Simulation summary

Crystal  Space group  Method  Formation energy [eV/atom]
MoCdTe2  Cm  r2SCAN+rVV10  -0.4
In2MnZnCu2O6  Pc  r2SCAN+U  -1.6
Cd2CaBr6  P-31m  DFT-r2SCAN  -1.4
CuC5  Cmmm  r2SCAN+rVV10  0.3